DFT results

formula	space group	functional	result
Bi3Mg2Sb3O14	#166	DFT-r2SCAN	Sb 5p orbital occupancy per atom 1.1; mean energy of the filled antimony 5p states measured from the valence band edge -5.21 eV; O 2p orbital occupancy per atom 5.1; mean energy of the filled oxygen 2p states measured from the valence band edge -2.82 eV
Ti6GaGe	#187	DFT-r2SCAN	avg. Im ε_inter for λ from 800 to 2500 nm 47
gallium borate (GaBO3)	#62	DFT-r2SCAN	modulus of rigidity 99.6 GPa; modulus of elasticity 257 GPa; Poisson's ratio 0.29; density 4.83 g/cm3; bulk modulus (K) 201 GPa; elastic anisotropy index Aᵁ 0.16
PbAl2Si2O8	#15	DFT-r2SCAN	elastic constant C11 115 GPa; elastic constant C12 25.9 GPa; elastic constant C13 70.1 GPa; elastic constant C22 172 GPa; elastic constant C23 48.8 GPa; elastic constant C33 119 GPa
ZrMnCu4	F-43m	DFT-r2SCAN	Zr 4d PDOS at E_F (states/eV/Zr atom) 1.31; Mn 3d PDOS at E_F (states/eV/Mn atom) 0.63; Cu 3d PDOS at E_F (states/eV/Cu atom) 0.17
BaAlSn	#194	DFT-r2SCAN	mean Bader basin volume V_Bader of Ba 30.4 Å³; mean Bader basin volume V_Bader of Al 21.2 Å³; mean Bader basin volume V_Bader of Sn 46.2 Å³
YCuZnAl	#216	DFT-r2SCAN	real part of the dielectric constant at a wavelength of 633 nm 11; imaginary part of the relative permittivity at 633 nm 29
BaLaNiTe3	Cmcm	r²SCAN+rVV10	net spin moment 0.00 μB/atom
UNiGa5	P4/mmm	DFT-r2SCAN	modulus of rigidity 65.6 GPa; modulus of elasticity 162 GPa; Poisson's ratio 0.23; density 8.86 g/cm3; bulk modulus (K) 102 GPa; elastic anisotropy index Aᵁ 0.03
Sr2YFe2GaO7	#9	r²SCAN+U	energy above the convex hull 59 meV per atom; density 5.14 g/cm3
NbV5Mo6	#71	DFT-r2SCAN	reflectance (λ = 450 nm) 57 %; reflectance (λ = 550 nm) 61 %; reflectance (λ = 633 nm) 60 %; reflectance (λ = 650 nm) 60 %
AuInSn	#131	DFT-r2SCAN	resistivity–mean free path product along the worst axis 14.4 ×10⁻¹⁶ Ω m²